Computed values

Crystal, Case, Method, EA [eV]
ordered W0.5Mo0.5S2, "two-dimensional structure, uniaxial Δa/a_0 = -1%, with a the shortest lattice vector", HSE06@PBE, 3.6